ωB97M-V/SMD//B3LYP-D4 predicts that the third intermediate in the aqueous cleavage of the Ti-O bond of Ti(OSiH3)2(OH)-OSiH3 (a cluster model of a silicate of Ti) by H2O2 (keeping its O-O bond) (3 further explicit waters, etchant at 1 mol/L, a path on which the metal first binds the new group; at this point: with the bond whole and a new group other than water on the metal) has a Wiberg bond index of the Ti–O bond to the leaving group of 0.77, an IAO charge on the central Ti atom of 1.46 e and an IAO charge on the leaving O of -0.92 e.